PET-OMAD-S (machine-learned potential) run on monoclinic CdSnSSe (P2/m), (001) in-plane biaxial strain of -2.4% finished: strain energy per atom = 6.887 meV/atom, direction-averaged in-plane stress σ_ip (positive for tension) = -2.024 GPa
LDA run on orthorhombic ZnMg₃O₄ (Pmmm), (100) in-plane biaxial strain of -1% finished: strain energy per atom = 2.185 meV/atom, direction-averaged in-plane stress σ_ip (positive for tension) = -3.854 GPa